First-principles data

PET-OMat-S (machine-learned potential) gives Pd3ScMg2 in P4/mmm an elastic constant C44 of 46.55 GPa and a Poisson's ratio (Hill average) of 0.375.